r²SCAN predicts that tetragonal Hf4CuSi (hafnium copper silicide) (space group #124) has a real permittivity ε′ at 633 nm of 0.35 and a dielectric loss factor ε″ at 633 nm wavelength of 19. r²SCAN predicts that monoclinic Ba3Al2Ge2 (barium aluminum germanide) (space group #12) has a real permittivity ε′ at 633 nm of 7.9 and a dielectric loss factor ε″ at 633 nm wavelength of 12. r²SCAN predicts that trigonal Zr-Cu-Au-Ga compound Zr2CuAuGa2 (space group #156) has a real permittivity ε′ at 633 nm of 7.6 and a dielectric loss factor ε″ at 633 nm wavelength of 24. r²SCAN gives tetragonal Sc2MnPdC (scandium manganese palladium carbide) (space group #123) a real permittivity ε′ at 633 nm of 0.51 and a dielectric loss factor ε″ at 633 nm wavelength of 9.7. r²SCAN+rVV10 gives orthorhombic Y-Bi compound YBi2 (space group #62) a real permittivity ε′ at 633 nm of 7.8 and a dielectric loss factor ε″ at 633 nm wavelength of 29. r²SCAN gives tetragonal Ag-In-Ga compound Ag15In4Ga (space group #123) a real permittivity ε′ at 633 nm of -21 and a dielectric loss factor ε″ at 633 nm wavelength of 7.6. r²SCAN+rVV10 predicts that tetragonal Sc5Bi4Te (scandium bismuth telluride) (space group #87) has a real permittivity ε′ at 633 nm of 10 and a dielectric loss factor ε″ at 633 nm wavelength of 15. r²SCAN predicts that Sr3Cu3Zn2 (space group Cmcm) has a real permittivity ε′ at 633 nm of -9.7 and a dielectric loss factor ε″ at 633 nm wavelength of 9.8. r²SCAN predicts that Hf2CrZn (space group P4/mmm) has a real permittivity ε′ at 633 nm of 8.5 and a dielectric loss factor ε″ at 633 nm wavelength of 22. r²SCAN gives orthorhombic Mo-Ir-Pt compound MoIrPt (space group #44) a real permittivity ε′ at 633 nm of 2.5 and a dielectric loss factor ε″ at 633 nm wavelength of 47. r²SCAN predicts that tetragonal Zr-Pt-Ga compound ZrPt6Ga (space group #123) has a real permittivity ε′ at 633 nm of 4.4 and a dielectric loss factor ε″ at 633 nm wavelength of 30. r²SCAN+rVV10 predicts that tetragonal LaSbOTe2 (space group #129) has a real permittivity ε′ at 633 nm of -1.1 and a dielectric loss factor ε″ at 633 nm wavelength of 7.7. r²SCAN gives orthorhombic Cu-Ag compound CuAg9 (space group #47) a real permittivity ε′ at 633 nm of -16 and a dielectric loss factor ε″ at 633 nm wavelength of 1.4. r²SCAN gives orthorhombic Sr-Ni-Rh-Ga compound Sr2NiRhGa4 (space group #38) a real permittivity ε′ at 633 nm of -6.2 and a dielectric loss factor ε″ at 633 nm wavelength of 9.7. r²SCAN predicts that tetragonal Pd-Pt-Au compound Pd3PtAu12 (space group #123) has a real permittivity ε′ at 633 nm of -6.7 and a dielectric loss factor ε″ at 633 nm wavelength of 14. r²SCAN+rVV10 predicts that rhombohedral Ba-Sr-Cu-Al compound BaSrCuAl (space group #160) has a real permittivity ε′ at 633 nm of -9.1 and a dielectric loss factor ε″ at 633 nm wavelength of 7.9. r²SCAN predicts that Mg5Au3 (space group I4/mcm) has a real permittivity ε′ at 633 nm of -24 and a dielectric loss factor ε″ at 633 nm wavelength of 19. r²SCAN predicts that orthorhombic Zr-Ir-Ga compound ZrIrGa (space group #62) has a real permittivity ε′ at 633 nm of 1.6 and a dielectric loss factor ε″ at 633 nm wavelength of 18. r²SCAN gives cubic Ca-Ag-Sn compound Ca12Ag6Sn (space group #204) a real permittivity ε′ at 633 nm of -6.7 and a dielectric loss factor ε″ at 633 nm wavelength of 12. r²SCAN predicts that BiPd2O4 (space group P-1) has a real permittivity ε′ at 633 nm of 11 and a dielectric loss factor ε″ at 633 nm wavelength of 6.9. r²SCAN gives hexagonal Ba2Au2SnAs (barium gold tin arsenide) (space group #187) a real permittivity ε′ at 633 nm of 1.2 and a dielectric loss factor ε″ at 633 nm wavelength of 12. r²SCAN predicts that tetragonal Ca-Ag-Au compound CaAg3Au (space group #107) has a real permittivity ε′ at 633 nm of -11 and a dielectric loss factor ε″ at 633 nm wavelength of 14. r²SCAN gives rhombohedral Ba-Pt-Cu compound BaPt2Cu (space group #160) a real permittivity ε′ at 633 nm of 0.50 and a dielectric loss factor ε″ at 633 nm wavelength of 12. r²SCAN predicts that cubic Sc6Mg2ON (space group #225) has a real permittivity ε′ at 633 nm of 6.3 and a dielectric loss factor ε″ at 633 nm wavelength of 17. r²SCAN gives orthorhombic Ca-Ni-In compound Ca2Ni2In (space group #65) a real permittivity ε′ at 633 nm of -6.3 and a dielectric loss factor ε″ at 633 nm wavelength of 15. r²SCAN predicts that Y2Ni3Cu (space group P63/mmc) has a real permittivity ε′ at 633 nm of -8.3 and a dielectric loss factor ε″ at 633 nm wavelength of 27. r²SCAN gives cubic Sr-Cu-Ag compound SrCu4Ag (space group #216) a real permittivity ε′ at 633 nm of -6.0 and a dielectric loss factor ε″ at 633 nm wavelength of 11. r²SCAN predicts that tetragonal La-Mg-Ga-Al compound La2MgGa4Al3 (space group #115) has a real permittivity ε′ at 633 nm of 2.3 and a dielectric loss factor ε″ at 633 nm wavelength of 30. r²SCAN gives orthorhombic Sr-Ca-Pt compound SrCaPt10 (space group #47) a real permittivity ε′ at 633 nm of -9.7 and a dielectric loss factor ε″ at 633 nm wavelength of 21. r²SCAN predicts that orthorhombic Y-Zn-Sn compound Y6Zn5Sn (space group #65) has a real permittivity ε′ at 633 nm of 2.4 and a dielectric loss factor ε″ at 633 nm wavelength of 23. r²SCAN predicts that monoclinic Mg3Ni2Si4 (magnesium nickel silicide) (space group #12) has a real permittivity ε′ at 633 nm of 3.3 and a dielectric loss factor ε″ at 633 nm wavelength of 16. r²SCAN gives rhombohedral Li2BaCu2P2 (lithium barium copper phosphide) (space group #166) a real permittivity ε′ at 633 nm of 8.9 and a dielectric loss factor ε″ at 633 nm wavelength of 7.3.